Calculated properties

Compound & Symmetry & System & Theory & Mean distance to the nearest neighbour [Å] & Distance between the film's outermost nuclei [Å] & Shortest distance between two atoms [Å] \\
\hline
Mg3Ga & Pm-3m & (111) surface, 12.4 Å film & r2SCAN meta-GGA & 3.011 & 10.11 & 2.980 \\
MnNi2Zn & I4/mmm & (100) surface, 3.7 Å film & GGA-PBEsol & 2.431 & 2.113 & 2.414 \\
(101̄0)-oriented ScGaO₃ surface & P6₃/mmc, no. 194 & thickness t = 8.6 Å & GGA-PBEsol & 1.960 & 7.247 & 1.896 \\
(010)-oriented AuCu₄ surface & Immm, no. 71 & thickness t = 3.5 Å & r2SCAN meta-GGA & 2.438 & 2.753 & 2.394 \\
(001)-oriented BaAuGa surface & P2₁3, no. 198 & thickness t = 6.9 Å & r2SCAN meta-GGA & 2.737 & 5.250 & 2.489 \\
orthorhombic BeSiN2 & Pna21 & (010) surface, 5.7 Å film & HSE06 hybrid DFT & 1.622 & 4.648 & 1.590 \\
(112̄0)-oriented Ru₅Pt surface & P6̄m2, no. 187 & thickness t = 5.4 Å & r2SCAN meta-GGA & 2.516 & 4.042 & 2.454 \\
(112̄0)-oriented NiCu₄Al₂ surface & R3m, no. 160 & thickness t = 6.6 Å & r2SCAN meta-GGA & 2.428 & 5.656 & 2.314 \\
(100)-oriented TaMo₂B₂ surface & P4/mbm, no. 127 & thickness t = 9.1 Å & r2SCAN meta-GGA & 2.139 & 7.739 & 1.782 \\
(110)-oriented TaNi₂Al surface & Fm3̄m, no. 225 & thickness t = 6.3 Å & r2SCAN meta-GGA & 2.490 & 4.201 & 2.442 \\
(001)-oriented Na₂Cu₂ZrS₄ surface & C2/m, no. 12 & thickness t = 13.0 Å & HSE06 hybrid DFT & 2.453 & 11.29 & 2.267 \\
K2IrBr6 & C2/m & (001) surface, 5.9 Å film & r2SCAN meta-GGA & 2.674 & 3.095 & 2.467 \\
(100)-oriented Ni₂CuAl surface & I4̄m2, no. 119 & thickness t = 7.1 Å & r2SCAN meta-GGA & 2.453 & 5.330 & 2.443 \\
(110)-oriented rock salt SnSe surface & Fm3̄m, no. 225 & thickness t = 8.4 Å & GGA-PBEsol & 2.771 & 6.243 & 2.770 \\
(110)-oriented Heusler TiPd₂Al surface & Fm3̄m, no. 225 & thickness t = 15.3 Å & r2SCAN meta-GGA & 2.639 & 13.22 & 2.563 \\
NiSn2 & Pnma & (010) surface, 8.0 Å film & r2SCAN meta-GGA & 2.538 & 6.538 & 2.501 \\